According to r2SCAN, Ti3O5(SeO3) (P1) has a bulk over shear modulus of 2.05, a longitudinal sound speed of 6.11 km/s, a transverse sound speed of 3.32 km/s, a mean sound speed of 3.70 km/s, a Debye temperature of 469 K and a minimum lattice thermal conductivity of 1.3 W/(m K).

According to r2SCAN, Cu3Nb2O12Ti2 (C2/m) has a bulk over shear modulus of 2.06, a longitudinal sound speed of 8.38 km/s, a transverse sound speed of 4.55 km/s, a mean sound speed of 5.07 km/s, a Debye temperature of 683 K and a minimum lattice thermal conductivity of 2.0 W/(m K).

At the r2SCAN level, Heusler CeCu2In (remark: metallic, and in good metals electrons carry most of the heat) shows a bulk over shear modulus of 2.11, a longitudinal sound speed of 3.96 km/s, a transverse sound speed of 2.14 km/s, a mean sound speed of 2.38 km/s, a Debye temperature of 265 K and a minimum lattice thermal conductivity of 0.64 W/(m K).

According to r2SCAN+rVV10, C14H12CuN4O4 (P2_1/c) has a bulk over shear modulus of 2.19, a longitudinal sound speed of 4.22 km/s, a transverse sound speed of 2.25 km/s, a mean sound speed of 2.51 km/s, a Debye temperature of 353 K and a minimum lattice thermal conductivity of 1.1 W/(m K).